First-principles data

## sodium titanium tin oxide Na8Ti3SnO12 (space group C2)
MACE-MPA-0 (machine-learned potential) results
volume: 12 Å³ per atom

## copper tin oxide CuSnO2 (space group P4mm), two-dimensional crystal, 3 layers thick
r²SCAN+SOC results
work function: 5.2 eV

## ZrGe3Si2N8 (space group R-3m), neutral N vacancy (next to 3 Ge and 1 Si), 28-atom cell, from the pure elements
PET-OMat-S (machine-learned potential) results
formation energy: 2.2 eV

## vacancy-ordered double perovskite Cs2SnI6, (111) face, film 20.0 angstroms in thickness
PBE+D3 results
remark: doubtful: it includes the strain energy of another functional's geometry
surface energy: 0.2 J/m²

## CoNi3 (space group P63/mmc), (0001) surface, 6.0 Å film
EAM (force field) results
surface energy: 2.4 J/m²

## titanium silicide TiSi (space group Cmmm)
DFT (PBEsol) results
volume: 14 Å³ per atom

## Ga2NAs (space group P3m1), Se substituting for As (site 1 of 2), 1 in 8
DFT (PBE) results
remark: doubtful
change in volume per atom: 1.192 %

## beta-FeB (space group Pnma), (001) face, film 8.0 angstroms in thickness
DFT (PBEsol) results
density of states within about 0.2 eV of the Fermi level: 0.678 states/eV per atom
spin polarisation near the Fermi level: -37.46 %
largest spin moment on one atom: 1.978 μB

## SrAg2Sn2 intermetallic (space group I4/mmm), (100) face, film 6.9 angstroms in thickness
vdW-DF2 results
remark: doubtful
density of states within about 0.2 eV of the Fermi level: 0.577 states/eV per atom

## ordered Ge0.8Si0.2 (space group C2/m), (100) face, H-terminated 17.4 Å slab
optB88-vdW results
calculated band gap: 0.6 eV
experiment: bulk Ge0.8Si0.2 (alloy, Fd-3m): band gap 0.86 eV (single crystal)

## yttrium scandium indium nitride YSc3InN5 (space group Cm), neutral vacancy on the N sublattice (next to 1 In and 5 Sc), simulation box of 30 atoms
DFT-LDA results
mean outward shift of the defect site's first shell of neighbours: 0.051 Å
largest shift of a host atom: 0.312 Å

## SnGeSSe (space group R3m), (11-20) face, film 8.0 angstroms in thickness
DFT (PBE) results
electron affinity: 3.7 eV

## C15 ZrMo2, neutral Mo antisite on the Zr site, simulation box of 24 atoms
r2SCAN meta-GGA results
density of states within about 0.4 eV of the Fermi level: 0.610 states/eV per atom

## ordered Ta0.25Nb0.75N (space group C2), neutral Ta antisite on the Nb site (site 2 of 2), 32-site supercell, all Δμ = 0 relative to the elemental phases
DFT (PBEsol) results
formation energy: 0.0 eV

## LaBN2 (space group P-1), S replacing N (site 5 of 6), 1 out of 12
BLYP results
calculated widest gap near the Fermi level: 1.987 eV
calculated gap between filled and empty levels: 0.000 eV

## Ti2Nb2Co3Ru (space group Fmmm)
DFT (PBE) results
calculated band gap: 0.0 eV